Calculated properties

Task: estimate the DFT (r2SCAN) result for NbTi2Si (space group Cmcm, #63).
Answer: C44 74.4 GPa, C55 79.5 GPa and C66 78.8 GPa

Q: What does DFT (r2SCAN) give for Co2CrScSb2 (space group Pmn2_1, #31)?
A: The C44 is 59.6 GPa, the C55 is 61.0 GPa and the C66 is 67.7 GPa.

Q: What does r2SCAN+U give for Co2Cu4YCaSr4O14 (space group C2/m, #12)?
A: The C46 is 0.0 GPa.

Task: estimate the DFT (r2SCAN) result for Al9Ti2Y3 (space group Immm, #71).
Answer: C44 59.0 GPa, C55 71.7 GPa and C66 83.5 GPa

Task: estimate the r2SCAN+rVV10 result for CdHg3Te4 (space group Pmn2_1, #31).
Answer: C44 10.7 GPa, C55 10.7 GPa and C66 11.3 GPa

Q: What does r2SCAN+rVV10 give for C6H6N2O2 (space group P2_1/c, #14)?
A: The C11 is 33.3 GPa, the C12 is 26.3 GPa, the C13 is 8.6 GPa, the C22 is 32.5 GPa, the C23 is 7.9 GPa and the C33 is 71.8 GPa.

Task: estimate the r2SCAN+rVV10 result for FeSn2C6N6 (space group P-3, #147).
Answer: C15 -1.4 GPa

Q: What does DFT (r2SCAN) give for Sn3GaNb12 (space group Pmmm, #47)?
A: The C11 is 235 GPa, the C12 is 142 GPa, the C13 is 139 GPa, the C22 is 242 GPa, the C23 is 128 GPa and the C33 is 247 GPa.

Q: What does r2SCAN+rVV10 give for arsenic trioxide (space group C2, #5)?
A: The C11 is 57.6 GPa, the C12 is 24.0 GPa, the C13 is 2.5 GPa, the C22 is 43.9 GPa, the C23 is 6.0 GPa and the C33 is 25.3 GPa.

Task: estimate the DFT (r2SCAN) result for ScPdZn (space group Cmcm).
Answer: C44 44.4 GPa, C55 66.8 GPa and C66 39.7 GPa

Q: What does DFT (r2SCAN) give for TaPd2Au2 (space group C2/m)?
A: The C44 is 114 GPa, the C55 is 63.4 GPa, the C66 is 107 GPa, the C15 is 17.0 GPa, the C25 is -0.2 GPa and the C35 is -14.5 GPa.

Task: estimate the r2SCAN+rVV10 result for C19H14N2 (space group P-1, #2).
Answer: C24 -2.4 GPa, C25 -0.5 GPa, C26 0.2 GPa, C34 -1.3 GPa, C35 2.4 GPa and C36 1.1 GPa

Q: What does r2SCAN+U give for Li3UO4 (space group I4/mmm)?
A: The C11 is 235 GPa, the C12 is 70.0 GPa, the C13 is 52.0 GPa, the C33 is 145 GPa, the C44 is 67.3 GPa and the C66 is 68.5 GPa.

Task: estimate the DFT (r2SCAN) result for GaFe6 (space group R-3m, #166).
Answer: C11 310 GPa, C12 127 GPa, C13 79.9 GPa, C33 343 GPa, C44 55.8 GPa and C14 38.0 GPa

Q: What does r2SCAN+rVV10 give for Sn2Tl2S3 (space group C2/c, #15)?
A: The C11 is 37.6 GPa, the C12 is 13.1 GPa, the C13 is 19.8 GPa, the C22 is 38.2 GPa, the C23 is 14.4 GPa and the C33 is 50.0 GPa.

Task: estimate the DFT (r2SCAN) result for Ni4Ti2HfAs4 (space group Pm, #6).
Answer: C44 79.1 GPa, C55 68.2 GPa, C66 84.4 GPa, C15 5.4 GPa, C25 0.4 GPa and C35 8.2 GPa